{"formula": "Nb5Ni", "case": "(010)-cut slab, approx. thickness: 13 Å, orientation: {110} (parent cubic basis), substitution: V for outermost Nb", "xc": "r2SCAN", "WF [eV]": 4.42}
{"formula": "V4N3", "sg": "I4/mmm", "case": "(100) surface, 8.1 Å film", "xc": "HSE06", "WF [eV]": 3.32}
{"formula": "Zr3Ag5 (110) surface", "sg": "#123", "case": "slab thickness = 4.7 Å", "xc": "r2SCAN", "WF [eV]": 4.07}
{"formula": "Fe3Al2Si (10-10) surface", "sg": "#194", "case": "slab thickness = 8.3 Å", "xc": "HSE06", "WF [eV]": 4.45}
{"formula": "RhNi3 (111) surface", "sg": "#221", "case": "slab thickness = 6.2 Å", "xc": "r2SCAN", "WF [eV]": 4.86}
{"formula": "ordered GaAs0.4Sb0.6 (100) surface", "sg": "#119", "case": "slab thickness = 6.3 Å", "xc": "PBEsol", "remark": "doubtful", "WF [eV]": 4.68}
{"formula": "Ta2CN", "sg": "Cmc21", "case": "(110) surface, 8.2 Å film", "xc": "HSE06", "WF [eV]": 2.89}
{"formula": "D03 Fe3Ge (110) surface", "case": "slab thickness = 8.0 Å", "xc": "r2SCAN", "WF [eV]": 4.64}
{"formula": "LaIrAl3 (100) surface", "sg": "#107", "case": "slab thickness = 10.7 Å", "xc": "HSE06", "WF [eV]": 3.82}
{"formula": "Hf2ZnC (11-20) surface", "sg": "#166", "case": "slab thickness = 6.5 Å", "xc": "r2SCAN+D3(BJ)", "WF [eV]": 3.35}
{"formula": "Ti4IrCu (110) surface", "sg": "#123", "case": "slab thickness = 6.4 Å", "xc": "MGGAC", "WF [eV]": 4.14}
{"formula": "Pd5Ni (101) surface", "sg": "#123", "case": "slab thickness = 10.6 Å", "xc": "PBEsol", "WF [eV]": 4.88}
{"formula": "Sc2NiAs (010) surface", "sg": "#38", "case": "slab thickness = 3.7 Å", "xc": "r2SCAN", "WF [eV]": 3.36}
{"formula": "Mg4VO5", "sg": "I4/m", "case": "(001) surface, 8.5 Å film", "xc": "PBEsol", "remark": "not the ground state", "WF [eV]": 1.80}
{"formula": "MgVN2 (11-20) surface", "sg": "#166", "case": "slab thickness = 4.3 Å", "xc": "PBEsol", "WF [eV]": 3.77}
{"formula": "NbW2Ge2Si4 (110) surface", "sg": "#107", "case": "slab thickness = 4.6 Å", "xc": "r2SCAN", "WF [eV]": 4.50}
{"formula": "L12 PtCu3 (111) surface", "case": "slab thickness = 4.2 Å", "xc": "PBEsol", "WF [eV]": 5.16}
{"formula": "V8Ir (100) surface", "sg": "#139", "case": "slab thickness = 17.8 Å", "xc": "HSEsol", "WF [eV]": 3.91}
{"formula": "Mg3Au2Ag2 (11-20) surface", "sg": "#166", "case": "slab thickness = 9.2 Å", "xc": "HSE06", "WF [eV]": 4.13}
{"formula": "Zr3Ir2PdAl3 (10-10) surface", "sg": "#189", "case": "slab thickness = 6.2 Å", "xc": "r2SCAN", "WF [eV]": 3.72}
{"formula": "AgCu6 (11-20) surface", "sg": "#148", "case": "slab thickness = 6.8 Å", "xc": "HSE06", "WF [eV]": 4.17}
{"formula": "Hf4MnRh3 (110) surface", "sg": "#123", "case": "slab thickness = 9.1 Å", "xc": "HISS", "WF [eV]": 4.26}
{"formula": "Ti2NbC", "case": "(100)-cut slab, thickness t ≈ 10 Å (ordered-cell indices), Cr substitution at the outermost Ti sites", "xc": "PBEsol", "WF [eV]": 4.64}
{"formula": "LaAlGe2 (001) surface", "sg": "#63", "case": "slab thickness = 9.4 Å", "xc": "r2SCAN", "WF [eV]": 3.61}
{"formula": "HgIrCl6", "sg": "#5", "case": "2D form, 1 ML", "xc": "r2SCAN+D3(BJ)", "WF [eV]": 7.07}
{"formula": "CrMn3Te8", "sg": "#166", "case": "2D form, 1 ML", "xc": "HSE03", "remark": "doubtful: this k-mesh is coarse for a metal", "WF [eV]": 5.03}
{"formula": "Ag8Cu", "case": "(100)-cut slab, approx. thickness: 9 Å, orientation: {731} (parent cubic basis), substitution: Zn for outermost Ag", "xc": "HSE06", "WF [eV]": 4.00}
{"formula": "YNbSi (100) surface", "sg": "#129", "case": "slab thickness = 5.9 Å", "xc": "r2SCAN+D3(BJ)", "WF [eV]": 3.69}
{"formula": "LaYAgAl (110) surface", "sg": "#99", "case": "slab thickness = 10.1 Å", "xc": "v2-sregTM", "WF [eV]": 3.19}
{"formula": "MgTi2C (11-20) surface", "sg": "#166", "case": "slab thickness = 9.2 Å", "xc": "AM05", "WF [eV]": 2.71}
{"formula": "MnPt2Al", "case": "(110) film, about 12 Å thick", "xc": "r2SCAN", "remark": "not the ground state", "WF [eV]": 4.72}
{"formula": "Hf4C3N", "case": "(110)-cut slab, approx. thickness: 11 Å, orientation: {100} (parent cubic basis), substitution: Ge for outermost C", "xc": "HSEsol", "WF [eV]": 4.44}